First-principles data

La4SnSbTe2 in P2/m
functional: PBEsol
formation energy: -1.3 eV/atom